Computed values

A S monovacancy (VS) in TiZnSr2S5 (Cmc21) (site 4a at 0 0.28 0.04) was studied in r²SCAN with HSE06 band edges (remark: further charges may be stable; By its imaginary polar vibration the perfect crystal would distort at 0 K, and these numbers are for the undistorted form), where its zero-phonon transition energy for hole capture by the q = +1 defect equals 0.91 eV, its structural relaxation energy after a defect of charge +1 captures a hole equals 0.40 eV, its mean phonon energy Eph for capture of a hole by the +1 charge state equals 31 meV, its HR factor S, lower limit (h⁺ capture, charge state +1) equals 13.1, its classical barrier for nonradiative hole capture in charge state +1 equals 0.16 eV and its peak emission energy Eem for hole capture at charge +1 (if radiative) equals 0.51 eV.